[LDA] trigonal In5AlN3P3 (P3m1, no. 156): density of states within about 0.4 eV of the Fermi level = 0.069 states/eV per atom
[HSE06] LaPdP (P63/mmc), Ca substituting for La, 1 in 8 (remark: doubtful): density of states within about 0.4 eV of the Fermi level = 0.128 states/eV per atom
[HSE06] hexagonal ScAuSi (P-6m2, no. 187), (11-20) surface plane, thickness t = 4.2 Å: calculated band gap = 0.0 eV
[PBEsol] Ca3Ir2Ge4 (C2/m): energy of formation = -0.7 eV per atom
[PBEsol] orthorhombic Mg4PbSe5 (Imm2, no. 44): shear modulus (Hill average) = 6.32 GPa, Young's modulus (Hill average) = 18.07 GPa, Poisson's ratio (Hill average) = 0.429
[HSE06] monoclinic AgIn2Te3I (Cm, no. 8), (010) surface plane, thickness t = 6.7 Å: electron affinity = 4.2 eV
[PBEsol] monoclinic Ba2GaSnAs (P21/m, no. 11): volume = 34 Å³ per atom
[r2SCAN] HfTi2Cu3Ga3 (Amm2): volume = 15 Å³ per atom
[PET-MAD-S 1.6 (machine-learned potential)] monoclinic Y2Ag2MgGa2 (C2/m, no. 12): shear modulus (Hill average) = 32.04 GPa, Young's modulus (Hill average) = 82.92 GPa, highest zone-centre vibration of the computed cell = 294.5 cm⁻¹, energy of mixing from Y2Ag2Ga3 and Y2Ag2Mg3 in the C2/m structure = -34.60 meV/atom, Poisson's ratio (Hill average) = 0.294, longitudinal speed of sound in a polycrystal = 4.195 km/s
[LDA] PbMn2Br6 (C2/m), sheet, 2 layers: largest spin moment on one atom = 4.737 μB
[BEEF-vdW] tetragonal AgCu7 (P4/mmm, no. 123), (110) surface plane, thickness t = 9.2 Å: density of states within about 0.2 eV of the Fermi level = 0.290 states/eV per atom
[PBEsol] monoclinic Fe3Co5Ni2 (Cm, no. 8): energy of formation = 0.0 eV per atom